Simulation summary

According to DFT (PBEsol), a neutral H interstitial in In2NP [R3m] (28-atom cell) has a density of states within about 0.4 eV of the Fermi level of 0.114 states/eV per atom.
According to DFT (PBEsol), PtPd2NiGe4 [Pm] has a density of states within about 0.4 eV of the Fermi level of 0.294 states/eV per atom.